Simulation summary

Q: What does GGA-PBEsol give for Sc2TeS (space group R-3m) (remark: doubtful)?
A: The Drude plasma energy (along c) is 1.086 eV and the resistivity times mean free path, ρλ (along c) is 122.0 10⁻¹⁶ Ω m².

Task: estimate the BLYP result for SrW2O6 (space group C2/m) (-1.5% biaxial strain in (001), no Poisson relaxation).
Answer: calculated band gap 1.33 eV

Task: estimate the GGA-PBEsol result for HfLu2Au (space group P4/mmm).
Answer: bulk modulus 87 GPa

Task: estimate the HSE06 hybrid DFT result for Ca2Ag3Au3Ga4 (space group Imm2).
Answer: calculated band gap 0.00 eV